Calculations on a freestanding (101)-oriented HfO2 thin film 12 cation layers thick, cut from the ferroelectric orthorhombic Pca2_1 phase (polar axis c, with 3 H2O taken up on each face and 1 × (H⁺ taken off on the positive face and H⁺ added on the negative face) per 36 Å² cell) with r²SCAN+rVV10 (remark: not checked against measurements; some molecules are loosely bound and turn easily; sensitive to the arrangement of H; the k-mesh can miss a band edge) yield an ionisation energy (polarization's positive face) of 6.83 eV, an ionisation energy (polarization's negative face) of 5.64 eV, an electron affinity (polarization's positive face) of 2.21 eV, an electron affinity (polarization's negative face) of 1.02 eV and a calculated band gap (counting any surface states) of 4.62 eV.
With r²SCAN+rVV10, we obtain for a free-standing (111) film of 5 cation layers cut from monoclinic (P21/c) ZrO2 (with 1 HF taken up on each face per 49 Å² cell) (remark: the same calculation in HSE06 missed its lab check; sensitive to the arrangement of H; the k-mesh can miss a band edge) an ionisation energy (from the bulk band edge, mean of both faces) of 7.65 eV.